Calculated properties

Within PBEsol, HgCdMgS3 [P-4m2, #115] is found to have a mean electron mass of 0.13 electron masses.
Within HSE06+D3(BJ), LuSbI6 [C2] is found to have a mean electron mass of 0.76 electron masses.
TlCsI2 [R3m, #160] was studied in PBEsol, where its mean electron mass equals 0.37 electron masses.
Na2RuZnC6N6 [Fm-3m] was studied in LDA, where its mean electron mass equals 0.76 electron masses.
ordered Ga0.5Al0.5As0.75Sb0.25 [Fmm2, #42] was studied in HLE16, where its mean electron mass equals 0.08 electron masses.
Within PBEsol, CaH4S2Br2 [C2/m] is found to have a mean electron mass of 0.78 electron masses.
ordered Ba0.5Sr0.5TeO4 [R-3, #148] was studied in MS-PBEl, where its mean electron mass equals 0.56 electron masses.
Ca2Sr2Sb2S [I4/mmm, #139] was studied in LDA (VWN), where its mean electron mass equals 0.25 electron masses.